DFT results

r2SCAN+rVV10 run on triclinic C₁₃Sb₂H₂Br₆ [No. 2], (019) surface plane finished: surface energy = 0.15 J/m²
r2SCAN+U run on monoclinic Cu₅V₂O₁₀ [No. 14] finished: shear modulus = 38 GPa, Young's modulus = 91 GPa